Computed values

When ordered In0.75Al0.125Ga0.125Se0.75S0.25 [P1] is calculated with HSE06+D3, the energy of mixing ΔE_mix (reference states: In3GaSe3S and In3AlSe3S, both in space group Cm) is -0.289 meV per atom.